DFT results

orthorhombic MoFe$_2$P$_{12}$ (No. 60), small electron polaron / r2SCAN (remark: no self-trapped carrier was found) / E$_{trap}$: 0.00 eV
GaN (gallium nitride), P–F complex (P$_{\mathrm{N}}$–F$_{\mathrm{N}}$) / HSE06 / transition level ε(0/2+) measured from the VBM: 2.27 eV / transition level ε(0/2+) measured down from the CBM: 0.93 eV
rhombohedral NiRuF$_6$ (No. 148), (0001) slab, half a plane of Ni termination above 3 F, from the bulk band edges / HSE06 / electron affinity χ: 7.5 eV
cubic boron nitride, vacancy–S complex (V$_{\mathrm{B}}$–S$_{\mathrm{N}}$) / HSE06 / E$_{bind}$ for S$_{\mathrm{N}}^{•}$ + V$_{\mathrm{B}}^{×}$ → (S$_{\mathrm{N}}$–V$_{\mathrm{B}}$)$^{•}$ (isolated defects minus complex): 2.44 eV / E$_{bind}$ for S$_{\mathrm{N}}^{•}$ + V$_{\mathrm{B}}$′′ → (S$_{\mathrm{N}}$–V$_{\mathrm{B}}$)′ (isolated defects minus complex): 4.22 eV
Ba2CaSnS4 (P2/m), (111) surface, ending in Ba2CaSnS4 over Ba2CaSnS4 / r2SCAN+rVV10 / change in distance of the outermost S atoms from the slab midplane on relaxation: -0.06 Å / change in distance of the outermost Ca atoms from the slab midplane on relaxation: -0.21 Å / change in distance of the outermost Sn atoms from the slab midplane on relaxation: -0.15 Å
trigonal BaCu$_2$SnS$_4$ (CBTS) (No. 152), H interstitial (H$_{\mathrm{i}}$), under the most favorable growth conditions for the defect / r2SCAN with HSE06 band edges / energy of formation for net charge +1 with the electron chemical potential at the VBM: 0.79 eV / energy of formation for net charge 0 with the electron chemical potential at the VBM: 2.15 eV / energy of formation for net charge -1 with the electron chemical potential at the VBM: 2.75 eV
monoclinic GaAl$_2$N$_3$ (No. 8), Mg incorporated on the Ga sublattice (Mg$_{\mathrm{Ga}}$), Wyckoff position 2a (0.33, 0, 0.66) / HSE06 (remark: further charges may be stable) / transition level ε(1-/0) measured from the VBM: 0.64 eV / transition level ε(1-/0) measured down from the CBM: 4.04 eV
Y4AlN3 (P63/mmc) / r2SCAN / atomic volume: 17 A^3/atom
tetragonal Ba$_3$InSe$_4$Cl (No. 140), (110) slab, half a plane of Ba$_2$Cl$_2$ termination above 2 Se, from the bulk band edges / HSE06 / ionization energy: 5.7 eV
baddeleyite (zirconia), Sr–Ga complex (Sr$_{\mathrm{Zr}}$–Ga$_{\mathrm{Zr}}$) / HSE06 / E$_{bind}$ for E$_F$ at midgap (isolated defects minus complex): 0.13 eV / E$_{bind}$ for E$_F$ at the CBM (isolated defects minus complex): 0.13 eV
Ba3Bi2(PO4)4 (C2/c), K on Ba's site, site 8f at 0.22 0.06 0.77 / HSE06 (remark: further charges may be stable) / transition level ε(1-/0) measured from the VBM: 0.73 eV / transition level ε(1-/0) measured down from the CBM: 4.80 eV
monoclinic Cu$_2$CdGeTe$_2$S$_2$ (No. 5), Li incorporated on the Cd sublattice (Li$_{\mathrm{Cd}}$) / r2SCAN with HSE06 band edges / transition level ε(1-/0) measured from the VBM: 0.04 eV / transition level ε(1-/0) measured down from the CBM: 1.01 eV
thenardite (Na2SO4) (Fddd), (001) surface, ending in 2 O over Na2S, from the bulk band edges / HSE06 / electron affinity χ: 1.2 eV
tetragonal HfGeTe (No. 129), neutral Te vacancy (V$_{\mathrm{Te}}$), tellurium-rich environment / r2SCAN+rVV10 / formation energy of the unrelaxed defect: 3.73 eV
orthorhombic CaVO$_3$ / r2SCAN+U / atomic volume: 11 A^3/atom
monoclinic Cd$_2$Zn$_2$TeSe$_3$ (No. 5), (30$\bar{1}$) slab, Cd$_2$Zn$_2$TeSe$_3$ termination above Cd$_2$Zn$_2$TeSe$_3$ / r2SCAN+rVV10 / change in distance of the outermost Se atoms from the slab midplane on relaxation: 0.14 Å / change in distance of the outermost Cd atoms from the slab midplane on relaxation: -0.50 Å / change in distance of the outermost Zn atoms from the slab midplane on relaxation: -0.53 Å / change in distance of the outermost Te atoms from the slab midplane on relaxation: 0.33 Å
bixbyite indium oxide, V$_{\mathrm{In}}$-mediated B$_{\mathrm{In}}$ diffusion, triply negative / HSE06 (remark: this method missed its lab check) / E$_{mig}$ for diffusion in three dimensions: 2.23 eV
trigonal Ca$_2$MgO$_3$ (No. 164), Li incorporated on the Mg sublattice (Li$_{\mathrm{Mg}}$), under the most favorable growth conditions for the defect / r2SCAN with HSE06 band edges (remark: further charges may be stable) / energy of formation for net charge +1 with the electron chemical potential at the VBM: 1.69 eV / energy of formation for net charge 0 with the electron chemical potential at the VBM: 1.15 eV / energy of formation for net charge -1 with the electron chemical potential at the VBM: 2.21 eV
hexagonal La2O3 (P-3m1), vacancy of O next to interstitial H / HSE06 (remark: a level of v_O(-1) may be missing) / E$_{bind}$ for V$_{\mathrm{O}}$′ + H$_{\mathrm{i}}$′ → (V$_{\mathrm{O}}$–H$_{\mathrm{i}}$)′′ (isolated defects minus complex): 0.13 eV
Rb2S2 (P-62m), P on S's site, site 4h at 1/3 2/3 0.18 / r2SCAN+rVV10 with HSE06 band edges / transition level ε(0/1+) measured from the VBM: 0.10 eV / transition level ε(0/1+) measured down from the CBM: 2.57 eV / transition level ε(1-/0) measured from the VBM: 1.81 eV / transition level ε(1-/0) measured down from the CBM: 0.87 eV
Cu3Au-type Ni$_3$In, (110) slab, half a plane of Ni termination above NiIn / r2SCAN / isotropic surface stress f (tensile positive): 1.8 N/m
Ba2MgGa2P4 (C2/m), Li on Mg's site / DD-RSH-CAM / transition level ε(1-/1+) measured from the VBM: 0.64 eV / transition level ε(1-/1+) measured down from the CBM: 0.33 eV
monoclinic La$_6$P$_2$Se$_3$S (No. 12), (11$\bar{2}$) slab, La$_6$P$_2$Se$_3$S termination above La$_6$P$_2$Se$_3$S / r2SCAN+rVV10 / surface energy γ: 0.8 J m-2
hexagonal NiPdP (No. 189) / r2SCAN / E$_f$: -0.5 eV/atom
PbPo (Fm-3m), (110) surface, ending in PbPo over PbPo, from the bulk band edges / HSE06 / ionization energy: 4.6 eV
Gd2S3-type yttrium oxide, F incorporated on the O sublattice (F$_{\mathrm{O}}$), Wyckoff 4c, x = 0.03, y = 0.25, z = 0.39 / DD-RSH-CAM / transition level ε(0/1+) measured from the VBM: 5.37 eV / transition level ε(0/1+) measured down from the CBM: 0.02 eV
Y2RuIrGa (Imm2), (110) surface, ending in half a plane of Ga over Y / r2SCAN / electron work function: 3.2 eV
triclinic C$_{14}$H$_{16}$N$_2$O$_8$Zn (No. 2), (010) slab, half a plane of H termination above 2 H and O and, on the other side, half a plane of H termination above O and CH / r2SCAN+rVV10 / averaged surface energy E$_{surf}$: 0.33 J m-2 / occupied surface-state energy relative to the VBM: 0.33 eV / average isotropic surface stress (positive = tensile): 0.8 N/m
tetragonal MgHgSe$_2$ (No. 115), Se-on-Hg antisite (Se$_{\mathrm{Hg}}$), under the most favorable growth conditions for the defect / r2SCAN+rVV10 with HSE06 band edges / energy of formation for net charge +2 with the electron chemical potential at the VBM: 0.64 eV / energy of formation for net charge +1 with the electron chemical potential at the VBM: 0.99 eV / energy of formation for net charge 0 with the electron chemical potential at the VBM: 1.52 eV / energy of formation for net charge -1 with the electron chemical potential at the VBM: 3.03 eV / energy of formation for net charge -2 with the electron chemical potential at the VBM: 4.31 eV
Co$_{21}$Ga$_{0.5}$Ti$_{1.5}$B$_6$ (No. 225), random substitutional alloy / r2SCAN / average nearest-neighbor distance d(Co–Ga): 2.38 Å / average nearest-neighbor distance d(Co–Ti): 2.39 Å
triclinic Y$_3$BiO$_7$ (No. 2), native Bi interstitial (Bi$_{\mathrm{i}}$) / DD-RSH-CAM / transition level ε(1+/3+) measured from the VBM: 2.27 eV / transition level ε(1+/3+) measured down from the CBM: 1.93 eV
tetragonal MgRh$_4$ (No. 87), (101) slab, Mg termination above Rh and, on the other side, Rh termination above Rh, Rh and Rh / r2SCAN / averaged surface energy E$_{surf}$: 2.20 J m-2 / average isotropic surface stress (positive = tensile): 2.0 N/m